Computed values

AlPdY$_{6}$ (No. 139); r²SCAN; Y–Al nearest-neighbor distance 3.09 Å; Y–Pd nearest-neighbor distance 3.09 Å; Y–Y nearest-neighbor distance 3.57 Å
Au2Zn3 (Cmcm); r²SCAN; Fermi-level density of states g(E$_{F}$) in the presence of SOC 0.23 per eV per atom
BrC$_{4}$ClN$_{2}$S$_{2}$ (No. 62); r²SCAN+rVV10; occupation n_4p per Br atom 4.9; centre of gravity of the occupied Br 4p states with respect to the top of the valence band -3.25 eV; occupation n_3p per Cl atom 5.0; centre of gravity of the occupied Cl 3p states with respect to the top of the valence band -4.08 eV
CuGa$_{2}$O$_{12}$Se$_{4}$ (No. 14); r²SCAN+rVV10; electron effective mass parallel to the layers 50 m_0; n-type DOS effective mass 9.4 m_0; conduction band effective density of states N$_{c}$ at 300 K 7.2e+20 cm^-3; energy separation to the next conduction band of the same spin 0.15 eV; in-plane hole effective mass 36 m_0; density-of-states mass m$_{d}$* for holes 14 m_0
GeHgI$_{6}$Np (No. 149); r²SCAN+rVV10; separation of the two highest valence bands in the VBM spin channel 0.14 eV
La4Co2Ag5 (P2/m); r²SCAN; formation enthalpy -0.13 eV/atom
Bi$_{2}$BrGdO$_{4}$ (No. 123); r²SCAN; ab-plane effective electron mass 0.22 m_0; electron effective mass along [001] 0.51 m_0
As$_{5}$Ca$_{8}$Se (No. 82); r²SCAN+rVV10; occupation n_4s per As atom 1.8; centroid of the occupied As 4s PDOS (E$_{F}$ = 0) -9.33 eV; occupation n_4p per As atom 4.9; centroid of the occupied As 4p PDOS (E$_{F}$ = 0) -1.17 eV; occupation n_4p per Se atom 5.4; centroid of the occupied Se 4p PDOS (E$_{F}$ = 0) -2.83 eV